Simulation summary

At the HLE17 level, In2Zn2Ag2Te3Se3 [P1, no. 1] shows a calculated band gap of 0.5 eV.